CuLuSi (space group P6₃/mmc, No. 194) | N12 (remark: doubtful: it includes the strain energy of another functional's geometry) | enthalpy of formation -0.7 eV per atom
Bi₂Mg₂NaK (space group P4mm, No. 99), neutral Mg_Na, 24-atom cell | DFT-HSE06 (remark: doubtful) | total spin moment per cell 0.250 μ_B | max. atomic spin moment m_s 0.030 μ_B